DFT results

[PBEsol] tetragonal Au1 Ni1 Ta1 Ti1 in P4mm, tetragonal: near-Fermi-level density of states (DOS, window half-width ≈ 0.2 eV) = 0.496 states/eV per atom, mean Fermi speed = 4.418 10⁵ m/s, Hill shear modulus = 82.56 GPa, VRH-averaged elastic modulus E = 216.9 GPa, elastic modulus C11 = 264.5 GPa, elastic modulus C12 = 168.7 GPa
[HSE06] FeCo4Ni3B4 in Amm2, Mn substituting for Co (next to 4 B, 2 Co and 9 Ni), 1 in 12: near-Fermi-level density of states (DOS, window half-width ≈ 0.4 eV) = 0.216 states/eV per atom, spin polarisation in the vicinity of the Fermi level = -13.64 %, net μ_spin per cell = 30.51 μ_B, maximum atom-resolved spin moment = 3.593 μ_B
[rev-vdW-DF2] SbNS in P21/c (remark: doubtful): electron band mass = 0.63 m₀
[r2SCAN] ZrPd2Zn2 in P4/mbm, (100) surface, 11.0 Å film: near-Fermi-level density of states (DOS, window half-width ≈ 0.2 eV) = 0.670 states/eV per atom
[HSE06] LaOH in R-3m, (11-20) surface, 6.0 Å film: conduction band minimum below the vacuum level = 1.1 eV
[r2SCAN] (11-20) rhombohedral N1 Zr3 surface in R-3c, rhombohedral, film thickness 14.0 Å: average nearest-neighbour interatomic distance = 2.233 Å, geometric slab thickness excluding atomic radii = 12.86 Å, separation of the closest pair of atoms = 2.141 Å
[vdW-DF-cx] Hf3 In2 Pd1 Pt2 Zn1, thin film exposing the (010) face, ~13 Å slab cut parallel to {10-10} of the hexagonal parent structure, with Tl occupying the outermost In sites: theoretical VBM–CBM gap = 0.0 eV
[HSE06] (110) tetragonal Fe1 Zn1 surface in P4/mmm, tetragonal, film thickness 8.9 Å (remark: doubtful: the cells may be in different spin or electronic states, so their differences needn't come from the stated change): net magnetic moment μ = 1.4 μB/atom
[HISS] Au8 Pd2 Y1, thin film exposing the (100) face, roughly 7 angstroms thick, using the ordered phase's crystallographic axes (remark: doubtful): near-Fermi-level density of states (DOS, window half-width ≈ 0.2 eV) = 0.281 states/eV per atom
[HSE06+D3(BJ)] HfZr2Se2Te4 in Cm, sheet, 1 layer: theoretical VBM–CBM gap = 0.3 eV
[r2SCAN] Pd2CuIn in I4/mmm, (100) surface, 6.1 Å film: average nearest-neighbour interatomic distance = 2.667 Å, geometric slab thickness excluding atomic radii = 4.380 Å, separation of the closest pair of atoms = 2.635 Å
[PET-OMat-S (machine-learned potential)] cubic Co1 Ga1 Ir1 Sc1 in F-43m, cubic: formation energy from the elements = -0.6 eV atom⁻¹
[PBEsol] monoclinic Cr2 Fe1 K1 O8 in C2/m, monoclinic (remark: not the ground state): theoretical energy of the lowest unoccupied state relative to the highest occupied state = 0.234 eV
[HSE06] (10-10) trigonal Ag1 Se2 Y1 surface in P-3m1, trigonal, film thickness 13.9 Å: average nearest-neighbour interatomic distance = 2.814 Å, geometric slab thickness excluding atomic radii = 12.72 Å, separation of the closest pair of atoms = 2.767 Å
[PET-OMat-S (machine-learned potential)] hexagonal Au1 Cu1 Zr1 in P-6m2, hexagonal, Li replacing Cu (Li_Cu), site fraction 1/12: substitution energy E_sub = 0.0 eV
[B3LYP] trigonal ordered Sn0.75Ge0.25S0.5Se1.5 in P3m1, trigonal, neutral Se-site vacancy (V_Se) (site 6 of 6), supercell of 36 atoms: theoretical width of the largest electronic gap close to E_F = 1.526 eV, theoretical energy of the lowest unoccupied state relative to the highest occupied state = 1.526 eV